Simulation summary

Task: estimate the DFT-r2SCAN result for a dilute solid solution of platinum in W7Mo24Pt (#225).
Answer: heat of solution of the dopant 0.36 eV, heat of solution of the dopant at saturation 1.06 eV, change of volume by one atom of the dopant -0.5 Å³ and binding energy of the dopant with a vacancy 0.61 eV

Q: What does DFT-r2SCAN give for a dilute V solute in VNi7Si16 (Fm-3m) (remark: with the V on Si)?
A: The heat of solution of the dopant is -0.16 eV, the heat of solution of the dopant at saturation is 1.02 eV, the change of volume by one atom of the dopant is 0.9 Å³ and the binding energy of the dopant with a vacancy is -0.56 eV.

Task: estimate the DFT-r2SCAN result for a dilute solid solution of cadmium in W5CdB18 (#156) (remark: with the Cd on B).
Answer: heat of solution of the dopant 4.93 eV, heat of solution of the dopant at saturation 4.93 eV, change of volume by one atom of the dopant 7.4 Å³ and binding energy of the dopant with a vacancy 1.94 eV

Task: estimate the DFT-r2SCAN result for a dilute Si solute in Co15SiB16 (Cm) (remark: with the Si on B).
Answer: heat of solution of the dopant 0.82 eV, heat of solution of the dopant at saturation 1.77 eV, change of volume by one atom of the dopant 7.3 Å³ and binding energy of the dopant with a vacancy 0.79 eV

Q: What does DFT-r2SCAN give for a dilute solid solution of zinc in Pd16ZnSi15 (#8)?
A: The heat of solution of the dopant is -0.39 eV, the heat of solution of the dopant at saturation is -0.22 eV, the change of volume by one atom of the dopant is -0.1 Å³ and the binding energy of the dopant with a vacancy is -0.22 eV.

Q: What does DFT-r2SCAN give for a dilute Ga solute in La27Ir17Ga (P1) (remark: with the Ga on La)?
A: The heat of solution of the dopant is -0.87 eV, the heat of solution of the dopant at saturation is 0.19 eV, the change of volume by one atom of the dopant is -3.2 Å³ and the binding energy of the dopant with a vacancy is 0.08 eV.

Task: estimate the DFT-r2SCAN result for a dilute solid solution of cobalt in Y20CoSi11 (#38).
Answer: heat of solution of the dopant 0.34 eV, heat of solution of the dopant at saturation 0.57 eV, change of volume by one atom of the dopant -3.3 Å³ and binding energy of the dopant with a vacancy 0.07 eV

Q: What does DFT-r2SCAN give for a dilute solid solution of gallium in W31Ga (#225)?
A: The heat of solution of the dopant is 0.72 eV, the heat of solution of the dopant at saturation is 0.83 eV, the change of volume by one atom of the dopant is -1.3 Å³ and the binding energy of the dopant with a vacancy is 0.44 eV.

Q: What does DFT-r2SCAN give for a dilute solid solution of iron in Nb48FeSi15 (#1)?
A: The heat of solution of the dopant is 0.80 eV, the heat of solution of the dopant at saturation is 0.86 eV, the change of volume by one atom of the dopant is -0.8 Å³ and the binding energy of the dopant with a vacancy is 0.10 eV.

Task: estimate the DFT-r2SCAN result for a dilute solid solution of chromium in CrTi15N16 (#229).
Answer: heat of solution of the dopant -0.37 eV, heat of solution of the dopant at saturation 0.32 eV, change of volume by one atom of the dopant -1.0 Å³ and binding energy of the dopant with a vacancy -0.05 eV

Q: What does DFT-r2SCAN give for a dilute solid solution of scandium in ScTi7Al24 (#123)?
A: The heat of solution of the dopant is -1.32 eV, the heat of solution of the dopant at saturation is 0.61 eV and the change of volume by one atom of the dopant is 7.1 Å³.

Q: What does DFT-r2SCAN give for a dilute solid solution of aluminum in Co11Ga24Al (#139) (remark: with the Al on Ga)?
A: The heat of solution of the dopant is -0.51 eV, the heat of solution of the dopant at saturation is 0.32 eV, the change of volume by one atom of the dopant is -0.1 Å³ and the binding energy of the dopant with a vacancy is -0.12 eV.

Task: estimate the DFT-r2SCAN result for a dilute solid solution of vanadium in Ti15VN16 (#229).
Answer: heat of solution of the dopant -1.52 eV, heat of solution of the dopant at saturation 0.16 eV, change of volume by one atom of the dopant -0.8 Å³ and binding energy of the dopant with a vacancy -0.05 eV

Q: What does DFT-r2SCAN give for a dilute Ge solute in Pt15GeB16 (Cm) (remark: with the Ge on B)?
A: The heat of solution of the dopant is 0.99 eV, the heat of solution of the dopant at saturation is 1.51 eV, the change of volume by one atom of the dopant is 9.4 Å³ and the binding energy of the dopant with a vacancy is 0.62 eV.

Task: estimate the DFT-r2SCAN result for a dilute Zr solute in ZrTi15N16 (Im-3m).
Answer: heat of solution of the dopant -2.31 eV, heat of solution of the dopant at saturation 0.57 eV, change of volume by one atom of the dopant 5.8 Å³ and binding energy of the dopant with a vacancy 0.10 eV

Q: What does DFT-r2SCAN give for a dilute solid solution of manganese in Hf24MnGe15 (#44) (remark: with the Mn on Hf)?
A: The heat of solution of the dopant is 0.41 eV, the heat of solution of the dopant at saturation is 0.77 eV, the change of volume by one atom of the dopant is -4.9 Å³ and the binding energy of the dopant with a vacancy is 0.44 eV.

Task: estimate the DFT-r2SCAN result for a dilute solid solution of rhodium in Nb7RhGa24 (#123) (remark: with the Rh on Ga).
Answer: heat of solution of the dopant -0.95 eV, heat of solution of the dopant at saturation 0.38 eV and change of volume by one atom of the dopant 0.4 Å³

Q: What does DFT-r2SCAN give for a dilute solid solution of cadmium in Pt15CdSi8 (#119) (remark: with the Cd on Si)?
A: The heat of solution of the dopant is 0.37 eV, the heat of solution of the dopant at saturation is 1.00 eV, the change of volume by one atom of the dopant is 10.2 Å³ and the binding energy of the dopant with a vacancy is -0.21 eV.

Q: What does DFT-r2SCAN give for a dilute solid solution of arsenic in Ti16Si31As (#5)?
A: The heat of solution of the dopant is -0.08 eV, the heat of solution of the dopant at saturation is 0.45 eV, the change of volume by one atom of the dopant is 2.2 Å³ and the binding energy of the dopant with a vacancy is 0.38 eV.

Q: What does DFT-r2SCAN give for a dilute solid solution of tungsten in Ti15WSi16 (#8)?
A: The heat of solution of the dopant is -0.01 eV, the heat of solution of the dopant at saturation is 0.56 eV, the change of volume by one atom of the dopant is -2.8 Å³ and the binding energy of the dopant with a vacancy is 0.32 eV.

Q: What does DFT-r2SCAN give for a dilute solid solution of magnesium in MgTi35 (#187)?
A: The heat of solution of the dopant is 0.54 eV, the heat of solution of the dopant at saturation is 0.54 eV, the change of volume by one atom of the dopant is 2.6 Å³ and the binding energy of the dopant with a vacancy is 0.18 eV.

Task: estimate the DFT-r2SCAN result for a dilute solid solution of palladium in Ta11PdSi24 (#5) (remark: with the Pd on Si).
Answer: heat of solution of the dopant 0.57 eV, heat of solution of the dopant at saturation 1.48 eV, change of volume by one atom of the dopant 5.3 Å³ and binding energy of the dopant with a vacancy -0.04 eV

Q: What does DFT-r2SCAN give for a dilute solid solution of lanthanum in LaY15Si16 (#35)?
A: The heat of solution of the dopant is -1.09 eV, the heat of solution of the dopant at saturation is 0.33 eV, the change of volume by one atom of the dopant is 8.7 Å³ and the binding energy of the dopant with a vacancy is 0.14 eV.

Task: estimate the DFT-r2SCAN result for a dilute solid solution of iridium in Y15IrSi16 (#35) (remark: with the Ir on Si).
Answer: heat of solution of the dopant -1.32 eV, heat of solution of the dopant at saturation 0.42 eV, change of volume by one atom of the dopant 4.5 Å³ and binding energy of the dopant with a vacancy -0.22 eV